DFT results

1. clean NiSi(010) (Pnma setting, b the shortest axis), surface Ni atom (bonded to 5 Si, and to I of the adsorbate; level with the adsorbate-free surface's top heavy atom) beside intact adsorbed SiI4, at a coverage of 0.89/nm²: r²SCAN+rVV10 (remark: the thin slab distorts; the surface is metastable, as it has a lower form; partly dissociated, with a bond stretched by over 18%; at best metastable, as a reacted form is lower) min. Ni-Si bond distance 2.32 angstrom, largest bonded Ni–Si distance 2.51 angstrom, Ni–I bond length to the adsorbate 2.73 angstrom